Calculated properties

r2SCAN+rVV10 predicts that tetragonal MgRb2Br4 in #139 has a bulk modulus B of 21 GPa.